Formula, Space group, System, Method, Remark, Result, experiment
Nb3CO2, P-3m1, -, MACE-MPA-0 (machine-learned potential), -, minimum optical phonon frequency ω_min at the Γ point (imaginary modes negative) 68.48 1/cm, -
monoclinic ZrO2, P21/c, -, DFT (PBEsol), -, "minimum optical phonon frequency ω_min at the Γ point (imaginary modes negative) 106.2 1/cm; mean clamped-ion dielectric constant 5.309; n_avg (long-wavelength limit, mean over directions) 2.304", "refractive index 2.19 (baddeleyite, at 589 nm); ZrO2 (phase not stated): electronic permittivity 4.8 (refractive index squared)"
GeSi3, P3m1, +0.8% uniaxial strain along [0001], DFT (PBE), -, minimum optical phonon frequency ω_min at the Γ point (imaginary modes negative) 89.22 1/cm, -
2H-carborundum, P6₃mc, "+1.5% biaxial strain in the (0001) plane, other dimensions held", DFT (PBEsol), -, minimum optical phonon frequency ω_min at the Γ point (imaginary modes negative) 253.0 1/cm, -
cobalt dichloride, -, "isolated sheet, +1.5% uniaxial strain along a shortest lattice vector", DFT (PBE), -, minimum optical phonon frequency ω_min at the Γ point (imaginary modes negative) 148.1 1/cm, -
Al₂LuScO₆, P-6m2, -, DFT (PBEsol), -, "minimum optical phonon frequency ω_min at the Γ point (imaginary modes negative) -221.8 1/cm; mean clamped-ion dielectric constant 4.255; n_avg (long-wavelength limit, mean over directions) 2.063; Δn (ne − no) -0.060", -
FePt₂Ni, P4/mmm, -, DFT (r2SCAN), -, minimum optical phonon frequency ω_min at the Γ point (imaginary modes negative) 101.9 1/cm, -
MgCd₂Zn₅S₈, P3m1, -, SevenNet-0 (machine-learned potential), -, minimum optical phonon frequency ω_min at the Γ point (imaginary modes negative) 25.01 1/cm, -
Ca₂SnZrO₆, Fm-3m, at 20 GPa, rigid-ion Morse (force field), -, minimum optical phonon frequency ω_min at the Γ point (imaginary modes negative) -267.4 1/cm, -
6R-lead diiodide, -, -, DFT-LDA, -, minimum optical phonon frequency ω_min at the Γ point (imaginary modes negative) 67.02 1/cm, -
fluorite-type cobalt disilicide, -, -, DFT-LDA, -, minimum optical phonon frequency ω_min at the Γ point (imaginary modes negative) 345.3 1/cm, -
HgBa₂CuO₄, P4/mmm, +3% biaxial strain in the (001) plane, DFT (r2SCAN), -, minimum optical phonon frequency ω_min at the Γ point (imaginary modes negative) 52.55 1/cm, -
lithium niobite (LiNbO₂), -, +0.5% biaxial strain in the (0001) plane, DFT (PBE), -, minimum optical phonon frequency ω_min at the Γ point (imaginary modes negative) 64.23 1/cm; mean clamped-ion dielectric constant 8.703, -
molybdenum(IV) sulfide, -, "isolated sheet, +4% biaxial strain in its plane", DFT (PBEsol), -, minimum optical phonon frequency ω_min at the Γ point (imaginary modes negative) 272.3 1/cm, -
zinc-blende ZnO, -, "-1.5% biaxial strain in the (111) plane, other dimensions held", Tersoff (force field), -, minimum optical phonon frequency ω_min at the Γ point (imaginary modes negative) 686.5 1/cm, -
HfSi, Cmmm, -, PET-MAD-S 1.6 (machine-learned potential), doubtful: it relaxed to a cell whose proportions differ from the given one's by over 8%, minimum optical phonon frequency ω_min at the Γ point (imaginary modes negative) 68.71 1/cm, -